Calculated properties

formula; space group; case; method; result
AgH3NBr; No. 11; (0 1 0) face, 5.9 Å thin film; PET-OMat-S (machine-learned potential); γ_surf 0.08 J/m^2
Ga2BN2P; No. 44; (1 0 0) face, 9.6 Å thin film; PBEsol+D3; electron affinity (EA) 3.78 eV
MgMnAu2; P4/mmm; (110) surface, 9.1 Å film; PBEsol; γ_surf 1.15 J/m^2
Au6Ca3Si2Ge4; No. 42; -; PET-OMat-S (machine-learned potential); "speed of sound (shear waves, polycrystal) 1.347 km s⁻¹; elastic-constant Debye temperature T_D 165.6 K"